Calculated properties

Crystal, Symmetry, Theory, Energy of formation [eV per atom]
cubic perovskite potassium cadmium fluoride, -, r²SCAN, -2.68
perovskite zinc metagermanate, "Pnma, orthorhombic", r²SCAN, -1.67
europium magnesium niobium nitride EuMg₂NbN₄, "Fmm2, orthorhombic", r²SCAN, -1.10
GdMg8Ru, P4/mmm, PBE, -0.04
Nd₄O₄BrCl₃, "P4mm, tetragonal", PBE, -2.97
rubidium vanadium bromide RbVBr₃, "P6₃/mmc, hexagonal", r2SCAN+U, -1.56
intermetallic MnInSn, "P4/nmm, tetragonal", PBE, 0.10
Cd2CoVO5, Cc, r²SCAN, -1.64